Q: What does MS-B86bl give for ZnLiNaTe2 (11-20) [P3m1] (11.0 Å thick layer)?
A: The electron affinity χ is 2.94 eV.